Calculations on Al₃GaN₄ in Cm with r2SCAN+rVV10 yield a bulk modulus of 210 GPa.

With HSE06, as a correction to r2SCAN+rVV10, we obtain for a (010)-oriented AlLiCs₂As₂ surface in Ibam an ionisation energy by HSE06 of 1.65 eV and an electron affinity by HSE06 at the most stable face of -0.44 eV.

With r2SCAN meta-GGA, we obtain for NbCo₂Ge in Fm3̄m (elements: metals) an energy of the cheapest swap of two unlike atoms of 0.62 eV.

With r2SCAN, at 300 K with vibrations, we obtain for Mg₁₅CaO₁₆ in Cmmm a volume at 300 K with vibrations by r2SCAN of 9.76 Å³ per atom.